Formula	Case	Functional	Remark	Result
the aqueous cleavage of the Si-Ge bond of SiH2(GeH3)-GeH3 (a cluster model of SiGe) by HF	6 further explicit waters, etchant at 1 mol/L, associative path	ωB97M-V/C-PCM//B3LYP-D4	this method missed its lab check	reactant-complex free energy at 25 °C, referenced to the free reactants 43.6 kJ mol⁻¹; Gibbs free energy of the first transition state (Si-F bond formation) relative to the separated reactants at 25 °C 87.2 kJ mol⁻¹; Gibbs free energy of the first intermediate (adduct) relative to the separated reactants at 25 °C 82.3 kJ mol⁻¹; relative free energy of the bond-cleaved second intermediate bearing a new group on its center (25 °C, sum of isolated reactants set to zero) 98.6 kJ mol⁻¹; relative Gibbs energy of the post-reaction complex (25 °C, separated reactants as zero) -24.8 kJ mol⁻¹
amorphous In-Ga-Zn oxide (In:Ga:Zn = 3:2:1)	Ga atom (bonded to 5 O; 3.79 Å from the defect) at an O vacancy (charge +2; the missing O was bonded to 2 In and 1 Ga; nearest metals Ga at 2.1 Å, In at 2.4 Å, In at 2.4 Å, In at 3.5 Å and Ga at 3.7 Å)	LAK on r2SCAN geometries	such values missed their lab check; a learned potential made the glass	C_Q (e²qQ/h) of ⁷¹Ga 24.7 MHz